Computed values

Crystal	System	Functional	Remark	a_iso for ⁶⁹Ga [MHz]	Smallest-magnitude principal value of the ⁶⁹Ga hyperfine tensor [MHz]	Intermediate-magnitude principal value of the ⁶⁹Ga hyperfine tensor [MHz]	Gallium-69 principal hyperfine parameter A of largest magnitude [MHz]
amorphous Ga-Zn mixed oxide with a molar Ga-to-Zn ratio of 5:1	Ga atom (neighbours O at 1.86, 1.87, 1.88 and 1.90 Å; nearest metal Ga at 2.90 Å; 2.06 Å from the defect) at an O vacancy (charge +1; the missing O was bonded to 3 Ga; nearest metals Ga at 1.9 Å, Ga at 2.1 Å, Ga at 2.2 Å, Zn at 2.9 Å and Ga at 3.0 Å)	LAK on r²SCAN geometries	not checked against measurements; a learned potential made the glass; it may ionize in a larger cell; the isotropic part lacks core polarization; this form is never the stable one in HSE06	219	208	211	237
amorphous-phase Ga2O3	Ga atom (neighbours O at 1.86, 1.87, 1.92, 1.92 and 2.23 Å; nearest metal Ga at 2.99 Å; 4.56 Å from the defect) at an O vacancy (charge +1; the missing O was bonded to 3 Ga; nearest metals Ga at 1.9 Å, Ga at 2.2 Å, Ga at 2.3 Å, Ga at 3.3 Å and Ga at 3.4 Å)	DFT (r2SCAN)	not checked against measurements; a learned potential made the glass; this method's Ga and In couplings were 30 to 70% too small in two measured radicals; the isotropic part lacks core polarization; this form is never the stable one in HSE06	24.5	23.6	24.2	25.6
amorphous-phase InGaZnO4	Ga atom (neighbours O at 1.83, 1.85 and 1.89 Å; nearest metal Ga at 3.10 Å; 2.04 Å from the defect) with the most spin in its sphere at an O vacancy (charge +1; the missing O was bonded to 1 In and 3 Ga; nearest metals Ga at 2.0 Å, Ga at 2.3 Å, Ga at 2.4 Å, In at 2.5 Å and Ga at 3.7 Å)	LAK on r²SCAN geometries	not checked against measurements; a learned potential made the glass; it may ionize in a larger cell; the isotropic part lacks core polarization; this form is never the stable one in HSE06	2467	2397	2398	2606